Computed values

With DFT-r2SCAN, we obtain for Co on a Sc site at the Σ3 (112)[1-10] symmetric tilt grain boundary of L1_2-ordered Al3Sc (substituting for Sc 2.9 Å from the boundary plane, one solute atom per 1.64 nm²) (remark: not checked against measurements) a bulk-to-segregation-site energy difference for the solute, substitutional in bulk Al3Sc as reference (negative = exothermic segregation) of -0.61 eV.